Calculated properties

iron monosilicide (FeSi), (110) film, around 14 angstroms thick, outermost iron swapped out for ruthenium by DFT-PBEsol → work function 4.96 eV
Ge2SbS3 (P21/m), sheet, 2 layers by r2SCAN+SOC → work function 5.22 eV
CuBaSi(11-20) slab (#187), thickness t = 10.3 Å by DFT (LDA) → work function 3.06 eV
RhSc4Mg3(110) slab (#123), thickness t = 9.2 Å by DFT-r2SCAN → work function 3.55 eV
SrLa2Sn2 (P4/mbm), (100) surface, 9.0 Å film by DFT (LDA) → work function 2.87 eV
Bi2SbTe(10-10) slab (#166), thickness t = 8.0 Å by SOGGA → work function 4.26 eV
Mo2WNb2S10, Fe incorporated on the Mo sublattice (site 2 of 2) in a sheet, sublattice concentration 1/4 by DFT-HSE06 → work function 6.05 eV
IrZn2Ge (P63/mmc), (0001) surface, 16.4 Å film by DFT-HSE06 → work function 3.80 eV
ZnAgHf, (100) film, ca. 8 Å thick, in the ordered crystal's own setting, outermost Ag sites occupied by Pd by vdW-DF2 → work function 4.43 eV
BaFe2H6, (10-11) film, about 9 Å thick (on the ordered crystal's own axes), with Cl for the outermost H by optPBE-vdW (remark: doubtful: the cells may differ in a second way, such as a distortion that only some of them made, so their differences needn't come from the stated change) → work function 4.87 eV
NiPd3(0001) slab (#194), thickness t = 6.6 Å by DFT-PBEsol → work function 5.31 eV
GaMgSrGe2(100) slab (#119), thickness t = 8.6 Å by HSE12s → work function 3.55 eV
SnNi2Sb(11-20) slab (#187), thickness t = 3.9 Å by HSE12s → work function 4.68 eV
Mn2YPN(100) slab (#63), thickness t = 7.1 Å by DFT-r2SCAN → work function 3.67 eV
Sc2AuGa3 (P3m1), (11-20) surface, 6.5 Å film by DFT-HSE06 → work function 4.23 eV
Ti (P6/mmm), (10-11) surface, 15.9 Å film by DFT (LDA) → work function 3.90 eV [experimental value: Ti (P63/mmc): work function 4.33 eV (approximate)]
VNb2TaN4(11-20) slab (#187), thickness t = 4.3 Å by DFT-HSE06 → work function 3.92 eV
PdAu4Ag3 (I4/mmm), (100) surface, 4.0 Å film by DFT-PBEsol (remark: doubtful) → work function 5.01 eV
silver antimony telluride (AgSbTe2) (#12), (010) slab, thickness t = 6.5 Å by DFT-PBEsol → work function 4.64 eV
Sc2BiTe (R-3m), (11-20) surface, 4.2 Å film by DFT-PBEsol → work function 3.68 eV
RuNi4Al5 (P4/mmm), (110) surface, 8.2 Å film by DFT-HSE06 → work function 4.84 eV
Y8MgS4(101) slab (#87), thickness t = 3.7 Å by DFT (LDA) → work function 2.68 eV
AlAg(001) slab (#59), thickness t = 9.4 Å by DFT-PBEsol → work function 4.22 eV
Ta2ZrC(100) slab (#65), thickness t = 9.6 Å by MGGAC → work function 4.67 eV